{"formula": "hexagonal Hf3C2S", "sg": "P63/mmc", "xc": "r2SCAN", "net magnetic moment μ [Bohr magnetons per atom]": 0.00}
{"formula": "orthorhombic Ba3AuO4", "sg": "Pmma", "xc": "r2SCAN", "net magnetic moment μ [Bohr magnetons per atom]": 0.00}
{"formula": "LiTi3O4", "sg": "I4/mmm", "xc": "r2SCAN", "remark": "the magnetic order is undecided", "net magnetic moment μ [Bohr magnetons per atom]": 0.04}
{"formula": "monoclinic CsTaAs2", "sg": "C2/c", "xc": "r²SCAN+rVV10", "net magnetic moment μ [Bohr magnetons per atom]": 0.00}